With DFT (PBEsol), we obtain for Co4NiPt (P21/m) (4 + 4 superlattice) a mean distance from Pt to its 12 nearest neighbours of 2.559 Å and a mean distance from Ni to its 12 nearest neighbours of 2.496 Å.